Simulation summary

| formula | symmetry | system | method | remark | result |
|---|---|---|---|---|---|
| ordered In0.5Ga0.5S | P6_3mc, #186 | - | r2SCAN+D3(BJ) | doubtful: it includes the strain energy of another functional's geometry | ΔEf -0.77 eV per atom |
| GaAl2AsSb2(010) | Imm2, #44 | thickness t = 12.7 Å | rSCAN | - | E_vac − E_VBM 5.06 eV |